Computed values

triclinic Zn₃PtO₅ (P-1) / r²SCAN / magnetic moment per atom 0.00 μB per atom